First-principles data

* Hf2Pd [Fd-3m, #227], neutral N interstitial defect (N_i), 24-atom cell, Hf-rich growth conditions: r2SCAN meta-GGA (remark: doubtful) formation enthalpy -4.57 eV
* ordered Ba0.5Sr0.5Ga2O4 [Imm2, #44], neutral Cu interstitial defect (Cu_i), 28-atom supercell, referenced to the pure elements: HSE06 hybrid DFT (remark: doubtful: it includes the strain energy of another functional's geometry) formation enthalpy 3.11 eV
* TlSbSe2 [P1], neutral Sb-on-Se antisite (site 1 of 4), 32-atom cell, from the pure elements: DFT (PBEsol) formation enthalpy 1.30 eV
* In2GaAsSb2 [P-4m2], neutral In-on-Ga antisite, 24-atom cell, from the pure elements: BEEF-vdW (remark: doubtful: it includes the strain energy of another functional's geometry) formation enthalpy 0.38 eV